Calculated properties

Formula, Symmetry, System, Theory, Remark, E_vac − E_CBM [eV], expt.
CaCr(PO4)2, C2/m, "(001) surface, ending in half a plane of Ca over O, from the bulk band edges", HSE, -, 4.21, -
TeO2, C2, "(001) surface, ending in half a plane of O over O and Te, from the bulk band edges", r²SCAN, -, 2.32, -
Sr3AlHO4 (100) surface, #140, "outermost layer Sr, subsurface 2 O, from the bulk band edges", HSE, -, -1.33, -
BiScO4, P2/c, "(001) surface, ending in half a plane of O over half a plane of O and BiSc, from the bulk band edges", r²SCAN, -, 5.94, -
InAl3P4 (100) surface, #215, "outermost layer Al (out of InAl), subsurface 2 P, from the bulk band edges", r²SCAN, -, 4.24, -
rock-salt lead selenide (210) surface, #225, "outermost layer a half-occupied layer of PbSe, subsurface PbSe, from the bulk band edges", r2SCAN+rVV10, -, 3.96, PbSe (Fm-3m): electron affinity = 4.2 eV
YBi15O24, Pm, "(011) surface, ending in O over 2 O and 3 O, from the bulk band edges", HSE, -, 3.59, -
In6IrO12 (21-34) surface, #148, "outermost layer O, subsurface In6IrO10, from the bulk band edges", HSE, -, 5.28, -
TbCuS2 (010) surface, #14, "outermost layer Tb, subsurface S, from the bulk band edges", r²SCAN, 4f levels left out, 2.14, -
C18H20Cu2I2N2O4S2 (1-11) surface, #2, "outermost layer a half-occupied layer of H2I2, subsurface H, from the bulk band edges", r2SCAN+rVV10, -, 4.43, -
SrCaYRuO6, Pc, "(011) surface, ending in half a plane of Y over CaO, from the bulk band edges", r²SCAN, -, 1.84, -
Sc2Te3 (scandium(III) telluride), #11, "(10-2) facet, outermost layer Te, subsurface ScTe, from the bulk band edges", HSE, -, 4.55, -
LaTa3O9 (100) surface, #62, "outermost layer Ta2O3, subsurface O, from the bulk band edges", r²SCAN, -, 2.76, -
Li4UO5, I4/m, "(101) surface, ending in O over Li, O and U, from the bulk band edges", r²SCAN, -, 3.30, -
SrV3O7, Pnma, "(110) surface, ending in O over V, from the bulk band edges", HSE, -, 2.69, -
Y2OS2, P21/c, "(100) surface, ending in S over Y, from the bulk band edges", r²SCAN, -, 2.33, -
Cu2WO5 (10-1) surface, #12, "outermost layer O, subsurface O, from the bulk band edges", r²SCAN, -, 5.84, -
AgCoF3, R-3c, "(10-14) surface, ending in F over AgCoF, from the bulk band edges", HSE, -, 4.07, -
BaMg2Sb2 (001) surface, #139, "outermost layer a half-occupied layer of Ba, subsurface Sb, from the bulk band edges", HSE, -, 1.33, -
Na2Te2O5 (sodium ditellurite), #15, "(001) facet, outermost layer O, subsurface Te, Na, 2 O, O, Te, Na, 2 O, Na, Te, O, 2 O, Na, Te, O and TeO, from the bulk band edges", HSE, -, 1.84, -
Cu2FeSnSe4, I-42m, "(110) surface, ending in half a plane of Se over FeSnSe2, from the bulk band edges", r²SCAN, -, 4.99, -
SrAs (11-20) surface, #189, "outermost layer Sr, subsurface 2 Sr and 6 As, from the bulk band edges", r2SCAN+rVV10, -, 1.53, -
YP3O9 (yttrium metaphosphate), #11, "(001) facet, outermost layer YO, subsurface O and 2 O, from the bulk band edges", HSE, -, 0.31, -
Sr9Sn3O2, P-3m1, "(0001) surface, ending in Sr3Sn over O, Sr3Sn and O, from the bulk band edges", r²SCAN, -, 3.15, -
vacancy-ordered double perovskite Cs2TeCl6, Fm-3m, "(111) surface, ending in CsCl3 over Te, from the bulk band edges", r2SCAN+rVV10, -, 3.38, -
LaZnPO (102) surface, #129, "outermost layer ZnO, subsurface P, from the bulk band edges", r²SCAN, -, 3.12, -
Ca2InRhO6 (001) surface, #14, "outermost layer O, subsurface O, InRh, O, O and O, from the bulk band edges", r²SCAN, -, 5.48, -
MgZnSe2, I-42d, "(110) surface, ending in MgZnSe2 over MgZnSe2, from the bulk band edges", r2SCAN+rVV10, -, 3.68, -
Cd2GeP4, Pnma, "(101) surface, ending in 2 Cd over P, from the bulk band edges", HSE, -, 3.67, -
NiGaCr4Se8, F-43m, "(111) surface, ending in Cr over Ni, from the bulk band edges", r²SCAN, -, 3.62, -
LaRhF6, R-3, "(01-12) surface, ending in F over 2 F, from the bulk band edges", HSE, -, 3.22, -
CuInSiS4 (112) surface, #82, "outermost layer S, subsurface CuInSi, from the bulk band edges", HSE, -, 3.95, -